Simulation summary

MACE-MPA-0 (machine-learned potential) predicts that CuRhAg$_{4}$ [#97] (same cell size and shape as Mg$_{4}$RhCu) (remark: without LO-TO splitting) has a highest zone-center phonon of 196 cm⁻¹.